{"compound": "cubic FeTe2 (110) surface", "space_group": "Pa-3", "method": "DFT (r2SCAN)", "vacuum work function [eV]": 4.99}
{"compound": "hexagonal CrAs (20-23) surface", "space_group": "P6_3/mmc", "method": "DFT (r2SCAN)", "vacuum work function [eV]": 4.74}
{"compound": "tetragonal VMn7C (110) surface", "space_group": "P4/mmm", "method": "DFT (r2SCAN)", "vacuum work function [eV]": 4.39}
{"compound": "tetragonal Fe3RhAl4 (110) surface", "space_group": "P4/mmm", "method": "DFT (r2SCAN)", "vacuum work function [eV]": 4.67}
{"compound": "tetragonal LuTaRu4Sn2 (102) surface", "space_group": "I4_1/amd", "method": "DFT (r2SCAN)", "vacuum work function [eV]": 4.21}
{"compound": "tetragonal WGe2 (110) surface", "space_group": "I4/mmm", "method": "DFT (r2SCAN)", "vacuum work function [eV]": 4.31}
{"compound": "tetragonal Pd2CoIn (112) surface", "space_group": "I4/mmm", "method": "DFT (PBEsol)", "vacuum work function [eV]": 4.63}
{"compound": "Mn3Ge", "space_group": "Pm-3n", "system": "(210) surface", "method": "DFT (r2SCAN)", "vacuum work function [eV]": 4.22}
{"compound": "rhombohedral Mn3Fe (01-15) surface", "space_group": "R-3m", "method": "DFT (r2SCAN)", "vacuum work function [eV]": 4.27}
{"compound": "cubic Na3In3Sn5 (110) surface", "space_group": "P-43m", "method": "r²SCAN+rVV10", "vacuum work function [eV]": 3.28}
{"compound": "tetragonal ZrNbFe4Sn2 (112) surface", "space_group": "P4/mmm", "method": "r²SCAN+rVV10", "vacuum work function [eV]": 4.46}
{"compound": "rhombohedral HfW4C5 (01-15) surface", "space_group": "R-3m", "method": "DFT (r2SCAN)", "vacuum work function [eV]": 4.55}